{"formula": "trigonal CuPdSb₂", "sg": "P-3m1, trigonal", "xc": "DFT-r2SCAN", "density of electronic states g(E) within roughly 0.2 eV on either side of the Fermi level [states/eV per atom]": 0.403, "direction-averaged ω_p [eV]": 6.657, "free-carrier plasma energy in the ab plane [eV]": 6.977, "intraband plasma frequency ω_p (E ∥ c) [eV]": 5.967, "(ρλ)_avg over directions [10⁻¹⁶ Ω m²]": 11.06, "ρλ figure of merit for basal-plane transport [10⁻¹⁶ Ω m²]": 10.24}
{"formula": "tetragonal PdPt₂Y", "sg": "P4/mmm, tetragonal", "xc": "DFT (LDA)", "cell volume per atom [A^3/atom]": 16}
{"formula": "NaY2AgSe4", "sg": "P2/m", "case": "-3% uniaxial strain along [010]", "xc": "DFT-PBEsol", "remark": "without LO-TO splitting", "highest phonon wavenumber at q = 0 (without LO–TO splitting) [cm⁻¹]": 222}
{"formula": "ZnHfN2", "sg": "I-42d", "xc": "DFT-PBEsol", "electron band mass [m₀]": 0.60}
{"formula": "AuGaTe2", "sg": "I-42d", "case": "on the lattice of AuAlTe2", "xc": "rev-vdW-DF2", "computed band gap E_g [eV]": 0.0}
{"formula": "SnPbGe4S2Te4", "sg": "Cm", "xc": "PET-OMAD-S (machine-learned potential)", "lowest optical phonon frequency at Γ (imaginary shown as negative) [cm⁻¹]": 42.05}
{"formula": "orthorhombic AlIn₃NSb₃", "sg": "Amm2, orthorhombic", "case": "+4.5% [010]/[001] shear strain", "xc": "DFT-HSE06", "computed band gap E_g [eV]": 0.0}
{"formula": "MgZr2Ga", "sg": "P4/mmm", "xc": "DFT-HSE06", "computed band gap E_g [eV]": 0.0}